Computed values

amorphous 1:1:4 indium-gallium-zinc oxide, Zn atom (bonded to 4 O; 3.48 Å from the defect) at interstitial H (charge -1; as H on metal; nearest metals Zn at 1.8 Å, Ga at 1.8 Å, Zn at 2.2 Å, Zn at 2.5 Å and Zn at 2.7 Å) by DFT (r2SCAN) (remark: such values missed their lab check; a learned potential made the glass; usually not the lowest form at this charge; the sign means little, as η is near 1) => quadrupole coupling C_Q of ⁶⁷Zn -12.9 MHz, field-gradient asymmetry η 0.91
amorphous 3:1:2 indium-gallium-zinc oxide, 14 O atoms (those within 4 Å of the defect) at an O vacancy (charge 0; the missing O was bonded to 1 In and 2 Zn; nearest metals Zn at 1.7 Å, Zn at 1.8 Å, In at 1.8 Å, In at 3.2 Å and Ga at 3.5 Å) by DFT (r2SCAN) (remark: not checked against measurements; a learned potential made the glass) => mean initial-state O 1s binding-energy shift (relative to the same atoms without the defect) 0.02 eV
SiO₂(101) (α-cristobalite, single SiOH: 4.9 nm⁻²), O atom (in C12H14O3Y; bonded to 2 O) of the adsorbed product of the step O-Y(MeCp)2* + O3 → O-Y(MeCp)(MeCpO3)* (earlier: Y(MeCp)3 binds at O-H and loses MeCp as MeCpH), surface coverage 0.61 nm⁻² by r²SCAN on r²SCAN+rVV10 geometries (remark: the product may have lower forms) => Bader charge of O (ground state) -0.06 e
m-HfO₂(1̄11) chlorinated to 9.2 Cl per nm², reaction Hf(acnac)3* + Cl* → Hf vacancy + HfCl(acnac)3(g) (acnac = 4-iminopent-2-en-2-olate) at a top Hf atom (originally bonded to 4 O and 3 Cl), 1.31 nm² surface cell by rev-vdW-DF2//r²SCAN+rVV10 (remark: not checked against measurements; includes the strain of a crowded layer; may include a rearrangement of the surface) => desorption energy of the etch product 1.77 eV